amorphous In-Ga-Zn oxide (In:Ga:Zn = 1:3:6), O atom (neighbours Ga at 1.88 Å (which has 4 O), Zn at 1.98 Å (4 O), Zn at 2.10 Å (4 O), In at 2.25 Å (5 O)), defect-free, quenched sample 2, 1 eV broadening, energy scale calibrated to ZnO's measured peak | r2SCAN with a full core hole (remark: such values missed their lab check; a learned potential made the glass) | rising-edge energy at 0.25 Mb in the O K-edge absorption spectrum: 532.41 eV | centre of gravity of the oxygen K-edge X-ray absorption spectrum over 528–548 eV: 538.33 eV | O K-edge XAS peak position (1st of 3 peaks): 534.0 eV | hν at the 2nd of 3 O K-edge absorption maxima: 537.2 eV | energy of the 3rd of 3 peaks in the O K-edge XAS spectrum: 542.4 eV
a-InGaZnO4 at a low density of 5.24 g/cm³, O atom (neighbours Ga at 1.80 Å (which has 4 O), Zn at 1.95 Å (4 O), Ga at 1.95 Å (5 O)), pristine structure from quench run 2, 1 eV line broadening, absolute energy scale set by the measured peak of ZnO | LAK with a full core hole on r2SCAN geometries (remark: such values missed their lab check; a learned potential made the glass) | rising-edge energy at 0.25 Mb in the O K-edge absorption spectrum: 532.28 eV | centre of gravity of the oxygen K-edge X-ray absorption spectrum over 528–548 eV: 538.41 eV | energy of the sole O K-edge XANES peak: 534.9 eV
amorphous mixed oxide of indium, gallium and zinc in the atomic proportions 1:3:2, O atom (neighbours Ga at 1.88 Å (which has 4 O), Ga at 1.91 Å (4 O), Ga at 2.10 Å (5 O), Zn at 2.13 Å (5 O)), pristine structure from quench run 4, 1 eV line broadening, absolute energy scale set by the measured peak of ZnO | LAK with a full core hole on r2SCAN geometries (remark: such values missed their lab check; a learned potential made the glass) | rising-edge energy at 0.25 Mb in the O K-edge absorption spectrum: 532.92 eV | centre of gravity of the oxygen K-edge X-ray absorption spectrum over 528–548 eV: 538.73 eV | O K-edge XAS peak position (1st of 2 peaks): 535.1 eV | hν at the 2nd of 2 O K-edge absorption maxima: 538.7 eV
amorphous mixed oxide of indium, gallium and zinc in the atomic proportions 1:1:2, O atom (neighbours Zn at 1.94 Å (which has 3 O), Zn at 1.96 Å (4 O), Zn at 2.11 Å (4 O), Zn at 2.26 Å (4 O); 2.72 Å from the defect) at an O vacancy (charge 0; the missing O was bonded to 1 In, 1 Ga and 2 Zn; nearest metals Ga at 1.7 Å, Zn at 1.7 Å, In at 1.8 Å, Zn at 2.3 Å and In at 3.4 Å), 1 eV line broadening, absolute energy scale set by the measured peak of ZnO | LAK with a full core hole on r2SCAN geometries (remark: such values missed their lab check; a learned potential made the glass) | rising-edge energy at 0.25 Mb in the O K-edge absorption spectrum: 531.78 eV | centre of gravity of the oxygen K-edge X-ray absorption spectrum over 528–548 eV: 538.19 eV | O K-edge XAS peak position (1st of 2 peaks): 533.2 eV | hν at the 2nd of 2 O K-edge absorption maxima: 541.9 eV
amorphous mixed oxide of indium, gallium and zinc in the atomic proportions 4:2:3, O atom (neighbours Ga at 1.96 Å (which has 5 O), Ga at 2.10 Å (5 O), In at 2.22 Å (6 O)), pristine structure from quench run 1, 1 eV line broadening, absolute energy scale set by the measured peak of ZnO | LAK with a full core hole on r2SCAN geometries (remark: such values missed their lab check; a learned potential made the glass) | rising-edge energy at 0.25 Mb in the O K-edge absorption spectrum: 531.82 eV | centre of gravity of the oxygen K-edge X-ray absorption spectrum over 528–548 eV: 538.45 eV | O K-edge XAS peak position (1st of 2 peaks): 533.5 eV | hν at the 2nd of 2 O K-edge absorption maxima: 539.3 eV
amorphous mixed oxide of indium, gallium and zinc in the atomic proportions 2:1:1, O atom (neighbours Ga at 1.88 Å (which has 4 O), Ga at 2.02 Å (5 O), In at 2.15 Å (6 O), In at 2.40 Å (6 O); 2.6 Å from the defect) at an O vacancy (charge +2; the missing O was bonded to 2 Ga and 1 Zn; nearest metals Zn at 2.0 Å, Ga at 2.2 Å, Ga at 2.3 Å, Ga at 2.5 Å and Ga at 3.3 Å), 1 eV line broadening, absolute energy scale set by the measured peak of ZnO | r2SCAN with a full core hole (remark: such values missed their lab check; a learned potential made the glass) | rising-edge energy at 0.25 Mb in the O K-edge absorption spectrum: 531.89 eV | centre of gravity of the oxygen K-edge X-ray absorption spectrum over 528–548 eV: 538.89 eV | O K-edge XAS peak position (1st of 4 peaks): 533.6 eV | hν at the 2nd of 4 O K-edge absorption maxima: 537.5 eV | energy of the 3rd of 4 peaks in the O K-edge XAS spectrum: 540.7 eV | oxygen K-edge absorption peak energy (4th of 4 peaks): 546.5 eV
amorphous In-Ga oxide (In:Ga = 3:1), hydroxyl's O at interstitial H (charge +1) | LAK with a full core hole on r2SCAN geometries (remark: such values missed their lab check; a learned potential made the glass; some sites aren't minima in HSE06; some sites include a lasting rearrangement of the glass) | average oxygen K-edge X-ray absorption threshold of 16 sites, taken where the cross section reaches 0.25 Mb with 1 eV broadening and calibration against the measured peak of ZnO: 533.58 eV | O K-edge XANES onset energy (minimum across 16 sites, 0.25 Mb cross-section criterion, 1 eV broadening, energy scale aligned with the measured ZnO peak): 532.85 eV | max E_onset of the O K edge (16 sites, σ_abs = 0.25 Mb, broadening 1 eV, aligned to exp. ZnO peak): 534.25 eV | variability (1 SD) of the O K-edge absorption threshold across 16 sites: 0.34 eV | mean O K-edge onset energy of the 4 sites coordinated by 2 In and 1 Ga (at a cross section of 0.25 Mb, 1 eV broadening, aligned to the experimental ZnO peak): 533.79 eV | arithmetic mean of the oxygen K-edge onsets of the 9 sites whose bonding environment is 3 In (defined at 0.25 Mb, 1 eV spectral broadening, energy axis calibrated with the measured ZnO peak): 533.42 eV
amorphous mixed oxide of indium, gallium and zinc in the atomic proportions 5:1:3, O atom (neighbours Ga at 1.82 Å (which has 4 O), In at 2.18 Å (6 O), In at 2.21 Å (6 O); 2.76 Å from the defect) at an O vacancy (charge 0; the missing O was bonded to 2 In and 1 Zn; nearest metals In at 1.4 Å, In at 2.1 Å, Zn at 2.2 Å, In at 3.2 Å and Zn at 3.3 Å), 1 eV line broadening, absolute energy scale set by the measured peak of ZnO | LAK with a full core hole on r2SCAN geometries (remark: such values missed their lab check; a learned potential made the glass) | rising-edge energy at 0.25 Mb in the O K-edge absorption spectrum: 532.13 eV | centre of gravity of the oxygen K-edge X-ray absorption spectrum over 528–548 eV: 538.02 eV | O K-edge XAS peak position (1st of 2 peaks): 534.0 eV | hν at the 2nd of 2 O K-edge absorption maxima: 539.3 eV
amorphous mixed oxide of indium, gallium and zinc in the atomic proportions 2:1:2, O atom (neighbours In at 2.12 Å (which has 5 O), In at 2.16 Å (6 O), In at 2.21 Å (6 O), In at 2.25 Å (7 O)), pristine structure from quench run 1, 1 eV line broadening, absolute energy scale set by the measured peak of ZnO | r2SCAN with half a core hole (remark: such values missed their lab check; a learned potential made the glass) | rising-edge energy at 0.25 Mb in the O K-edge absorption spectrum: 531.60 eV | centre of gravity of the oxygen K-edge X-ray absorption spectrum over 528–548 eV: 538.63 eV | O K-edge XAS peak position (1st of 3 peaks): 533.6 eV | hν at the 2nd of 3 O K-edge absorption maxima: 539.0 eV | energy of the 3rd of 3 peaks in the O K-edge XAS spectrum: 546.8 eV
amorphous Ga2O3, O atom (of a hydroxyl; neighbours Ga at 1.90 Å (which has 5 O), Ga at 2.01 Å (6 O); H at 0.969 Å; 0.97 Å from the defect) at interstitial H (charge +1; as a hydroxyl; nearest metals Ga at 2.3 Å, Ga at 2.6 Å, Ga at 2.7 Å, Ga at 2.8 Å and Ga at 2.9 Å), 1 eV broadening, energy scale calibrated to ZnO's measured peak | r2SCAN with a full core hole (remark: such values missed their lab check; a learned potential made the glass; includes a lasting rearrangement of the glass) | rising-edge energy at 0.25 Mb in the O K-edge absorption spectrum: 534.03 eV | centre of gravity of the oxygen K-edge X-ray absorption spectrum over 528–548 eV: 539.65 eV | O K-edge XAS peak position (1st of 2 peaks): 536.2 eV | hν at the 2nd of 2 O K-edge absorption maxima: 541.5 eV
amorphous mixed oxide of indium, gallium and zinc in the atomic proportions 1:2:1, O atom (neighbours Ga at 1.84 Å (which has 4 O), In at 2.14 Å (4 O), In at 2.26 Å (5 O)), pristine structure from quench run 2, 1 eV line broadening, absolute energy scale set by the measured peak of ZnO | r2SCAN with half a core hole (remark: such values missed their lab check; a learned potential made the glass) | rising-edge energy at 0.25 Mb in the O K-edge absorption spectrum: 532.12 eV | centre of gravity of the oxygen K-edge X-ray absorption spectrum over 528–548 eV: 538.41 eV | O K-edge XAS peak position (1st of 2 peaks): 533.5 eV | hν at the 2nd of 2 O K-edge absorption maxima: 537.9 eV
amorphous InZnO_x (In/Zn = 1/1), O atom (neighbours In at 2.10 Å (which has 6 O), In at 2.18 Å (5 O), In at 2.20 Å (6 O), In at 2.22 Å (6 O)), pristine structure from quench run 1, 1 eV line broadening, absolute energy scale set by the measured peak of ZnO | r2SCAN with a full core hole (remark: such values missed their lab check; a learned potential made the glass) | rising-edge energy at 0.25 Mb in the O K-edge absorption spectrum: 531.47 eV | centre of gravity of the oxygen K-edge X-ray absorption spectrum over 528–548 eV: 538.22 eV | O K-edge XAS peak position (1st of 2 peaks): 533.8 eV | hν at the 2nd of 2 O K-edge absorption maxima: 538.7 eV
amorphous mixed oxide of indium, gallium and zinc in the atomic proportions 3:1:2, O atom (neighbours Zn at 1.98 Å (which has 4 O), In at 2.14 Å (6 O), In at 2.23 Å (6 O), In at 2.24 Å (6 O)), pristine structure from quench run 2, 1 eV line broadening, absolute energy scale set by the measured peak of ZnO | r2SCAN with a full core hole (remark: such values missed their lab check; a learned potential made the glass) | rising-edge energy at 0.25 Mb in the O K-edge absorption spectrum: 531.75 eV | centre of gravity of the oxygen K-edge X-ray absorption spectrum over 528–548 eV: 538.37 eV | O K-edge XAS peak position (1st of 4 peaks): 533.3 eV | hν at the 2nd of 4 O K-edge absorption maxima: 536.7 eV | energy of the 3rd of 4 peaks in the O K-edge XAS spectrum: 540.1 eV | oxygen K-edge absorption peak energy (4th of 4 peaks): 546.9 eV
amorphous mixed oxide of indium, gallium and zinc in the atomic proportions 5:1:6, O atom (neighbours Zn at 2.12 Å (which has 4 O), In at 2.13 Å (5 O), In at 2.16 Å (5 O), Zn at 2.17 Å (5 O); 2.27 Å from the defect) at an O vacancy (charge +2; the missing O was bonded to 1 In and 3 Zn; nearest metals Zn at 2.0 Å, In at 2.3 Å, Zn at 2.4 Å, Zn at 2.5 Å and In at 3.6 Å), 1 eV line broadening, absolute energy scale set by the measured peak of ZnO | r2SCAN with a full core hole (remark: such values missed their lab check; a learned potential made the glass) | rising-edge energy at 0.25 Mb in the O K-edge absorption spectrum: 531.24 eV | centre of gravity of the oxygen K-edge X-ray absorption spectrum over 528–548 eV: 538.14 eV | O K-edge XAS peak position (1st of 5 peaks): 532.5 eV | hν at the 2nd of 5 O K-edge absorption maxima: 537.2 eV | energy of the 3rd of 5 peaks in the O K-edge XAS spectrum: 539.4 eV | oxygen K-edge absorption peak energy (4th of 5 peaks): 543.5 eV
amorphous In-Ga-Zn oxide (In:Ga:Zn = 10:1:1), O atom (neighbours Zn at 1.97 Å (which has 4 O), In at 2.13 Å (6 O), Ga at 2.15 Å (5 O), In at 2.21 Å (5 O)), defect-free, quenched sample 2, 1 eV broadening, energy scale calibrated to ZnO's measured peak | LAK with a full core hole on r2SCAN geometries (remark: such values missed their lab check; a learned potential made the glass) | rising-edge energy at 0.25 Mb in the O K-edge absorption spectrum: 531.65 eV | centre of gravity of the oxygen K-edge X-ray absorption spectrum over 528–548 eV: 538.31 eV | O K-edge XAS peak position (1st of 2 peaks): 533.8 eV | hν at the 2nd of 2 O K-edge absorption maxima: 537.8 eV
amorphous mixed oxide of indium, gallium and zinc in the atomic proportions 3:1:1, O atom (neighbours In at 2.06 Å (which has 6 O), In at 2.15 Å (5 O), In at 2.19 Å (5 O)), pristine structure from quench run 2, 1 eV line broadening, absolute energy scale set by the measured peak of ZnO | LAK with a full core hole on r2SCAN geometries (remark: such values missed their lab check; a learned potential made the glass) | rising-edge energy at 0.25 Mb in the O K-edge absorption spectrum: 530.67 eV | centre of gravity of the oxygen K-edge X-ray absorption spectrum over 528–548 eV: 538.28 eV | O K-edge XAS peak position (1st of 4 peaks): 532.1 eV | hν at the 2nd of 4 O K-edge absorption maxima: 538.5 eV | energy of the 3rd of 4 peaks in the O K-edge XAS spectrum: 542.1 eV | oxygen K-edge absorption peak energy (4th of 4 peaks): 544.9 eV
amorphous mixed oxide of indium, gallium and zinc in the atomic proportions 1:1:4, random O atom, undefected | r2SCAN with half a core hole (remark: such values missed their lab check; a learned potential made the glass) | average oxygen K-edge X-ray absorption threshold of 32 sites, taken where the cross section reaches 0.25 Mb with 1 eV broadening and calibration against the measured peak of ZnO: 532.01 eV | O K-edge XANES onset energy (minimum across 32 sites, 0.25 Mb cross-section criterion, 1 eV broadening, energy scale aligned with the measured ZnO peak): 531.02 eV | max E_onset of the O K edge (32 sites, σ_abs = 0.25 Mb, broadening 1 eV, aligned to exp. ZnO peak): 533.16 eV | variability (1 SD) of the O K-edge absorption threshold across 32 sites: 0.51 eV | mean O K-edge onset energy of the 6 sites coordinated by 1 Ga and 2 Zn (at a cross section of 0.25 Mb, 1 eV broadening, aligned to the experimental ZnO peak): 532.02 eV | mean O K-edge onset energy of the 4 sites coordinated by 1 Ga and 3 Zn (at a cross section of 0.25 Mb, 1 eV broadening, aligned to the experimental ZnO peak): 532.50 eV
amorphous In2O3, O atom (neighbours In at 2.05 Å (which has 6 O), In at 2.07 Å (5 O), In at 2.11 Å (6 O)), defect-free, quenched sample 1, 1 eV broadening, energy scale calibrated to ZnO's measured peak | r2SCAN with a full core hole (remark: such values missed their lab check; a learned potential made the glass) | rising-edge energy at 0.25 Mb in the O K-edge absorption spectrum: 531.51 eV | centre of gravity of the oxygen K-edge X-ray absorption spectrum over 528–548 eV: 538.18 eV | O K-edge XAS peak position (1st of 2 peaks): 533.4 eV | hν at the 2nd of 2 O K-edge absorption maxima: 538.1 eV
amorphous InGaO_x (In/Ga = 1/1), hydroxyl's O at interstitial H (charge +1) | r2SCAN with a full core hole (remark: such values missed their lab check; a learned potential made the glass; some sites include a lasting rearrangement of the glass) | average oxygen K-edge X-ray absorption threshold of 16 sites, taken where the cross section reaches 0.25 Mb with 1 eV broadening and calibration against the measured peak of ZnO: 533.35 eV | O K-edge XANES onset energy (minimum across 16 sites, 0.25 Mb cross-section criterion, 1 eV broadening, energy scale aligned with the measured ZnO peak): 532.55 eV | max E_onset of the O K edge (16 sites, σ_abs = 0.25 Mb, broadening 1 eV, aligned to exp. ZnO peak): 534.03 eV | variability (1 SD) of the O K-edge absorption threshold across 16 sites: 0.41 eV | arithmetic mean of the oxygen K-edge onsets of the 3 sites whose bonding environment is 2 In (defined at 0.25 Mb, 1 eV spectral broadening, energy axis calibrated with the measured ZnO peak): 532.90 eV | mean O K-edge onset energy of the 5 sites coordinated by 2 In and 1 Ga (at a cross section of 0.25 Mb, 1 eV broadening, aligned to the experimental ZnO peak): 533.72 eV
amorphous mixed oxide of indium, gallium and zinc in the atomic proportions 2:2:1, O atom (neighbours Ga at 1.88 Å (which has 4 O), Zn at 1.96 Å (4 O), In at 2.06 Å (6 O)), pristine structure from quench run 4, 1 eV line broadening, absolute energy scale set by the measured peak of ZnO | r2SCAN with half a core hole (remark: such values missed their lab check; a learned potential made the glass) | rising-edge energy at 0.25 Mb in the O K-edge absorption spectrum: 531.48 eV | centre of gravity of the oxygen K-edge X-ray absorption spectrum over 528–548 eV: 538.80 eV | O K-edge XAS peak position (1st of 3 peaks): 536.8 eV | hν at the 2nd of 3 O K-edge absorption maxima: 539.9 eV | energy of the 3rd of 3 peaks in the O K-edge XAS spectrum: 545.2 eV
amorphous InZnO_x (In/Zn = 1/3), O atom (neighbours Zn at 1.91 Å (which has 4 O), Zn at 1.93 Å (4 O), Zn at 2.00 Å (4 O), In at 2.11 Å (6 O)), pristine structure from quench run 3, 1 eV line broadening, absolute energy scale set by the measured peak of ZnO | LAK with a full core hole on r2SCAN geometries (remark: such values missed their lab check; a learned potential made the glass) | rising-edge energy at 0.25 Mb in the O K-edge absorption spectrum: 532.24 eV | centre of gravity of the oxygen K-edge X-ray absorption spectrum over 528–548 eV: 538.41 eV | O K-edge XAS peak position (1st of 2 peaks): 534.5 eV | hν at the 2nd of 2 O K-edge absorption maxima: 537.3 eV